Calculated properties

optB86b-vdW on r2SCAN geometries gives Mo migration by the vacancy mechanism in ScAl [Pm-3m] (starting from Mo on Sc's site and a vacancy of Sc, whose lowest pair has Mo moved to Al's site) a μ(Mo) at the transition state of 0 μ_B.